Formula & Case & Theory & Remark & Ru 3d5/2 core-level binding energy relative to EF (calibrated against one experimental peak) [eV] & Ru 3d5/2 chemical shift referenced to the substrate's own Ru 3d5/2 line [eV] \\
\hline
bare Ru(0001) surface & surface Ru atom (bonded to 9 Ru, and to N and Zr of the adsorbate; 0.1 Å above the adsorbate-free surface's top heavy atom) beside intact adsorbed ZrCp(NMe2)3, areal coverage of 0.99 per square nanometer & PBEsol ΔSCF on r2SCAN+rVV10 geometries & its lab check passed, but had no case like this; partly dissociated, with a bond stretched by over 18% & 279.82 & -0.17 \\